At the GGA-PBEsol level, the (010) surface of Co2Hf3Ge4 [C2/m] (6.0 Å film) shows a surface energy γ of 1.85 J/m2.
According to r²SCAN, NbWOs₆ [P3̄m1] has a mean density of states in a window of roughly ±0.4 eV centred on EF of 0.889 states/eV per atom.
According to r²SCAN+SOC, NbW₄Mo₅ [P4/mmm] has a volume per atom of 16.0 Å3/atom.
According to r²SCAN, Sb_Te in a sheet of Ag₂TeI₆ (1-in-4 replacement) has a workfunction of 6.11 eV.
At the PBEsol+DMFT level, Zr₂Ti₂CrN₅ [I4mm] (remark: not the ground state) shows a maximum long-time d-shell magnetic moment in the paramagnetic phase of 2.803 Bohr magnetons and a max. instantaneous d moment of 3.121 Bohr magnetons.
According to SevenNet-l3i5 (machine-learned potential), TiAg₄ [Immm] has a bulk modulus B of 104 GPa.
At the rSCAN level, the (010) facet of BeZnTe₂ [Pna2₁] (8.2 Å thin film) (remark: doubtful: it includes the strain energy of another functional's geometry) shows a surface energy γ of 0.32 J/m2.
According to MS0, the (11-20) surface of Be2Hf [P6/mmm] (11.3 Å film) (remark: doubtful: it includes the strain energy of another functional's geometry) has a surface energy γ of 2.67 J/m2.
According to MACE-MPA-0 (machine-learned potential), Zr₅SeS₃ [Cm] has a bulk modulus B of 81 GPa.
At the EAM (force field) level, CoNiCu₄ [P3m1] shows a volume per atom of 11.6 Å3/atom.
According to MS0, 6H-barium ruthenate [P6₃/mmc] (remark: doubtful: it includes the strain energy of another functional's geometry) has a ΔEf of -1.97 eV per atom.
At the r²SCAN level, the (110) facet of VPt₈ [I4/mmm] (11.7 Å thin film) shows a surface energy γ of 1.88 J/m2.